Calculated properties

Within HSE06, Cd3ZnSe2Te2 (Amm2) is found to have a computed largest Eg near the Fermi energy of 1.318 eV and a computed ε(lowest unoccupied) − ε(highest occupied) of 1.318 eV.

A neutral Au vacancy (next to 1 Au, 4 Ca, 3 In and 3 Pd) in Ca2PdAu3In2 (P3m1) (32-atom cell) was studied in r2SCAN, where its average DOS within approximately ±0.4 eV of the Fermi level equals 0.430 states/eV per atom.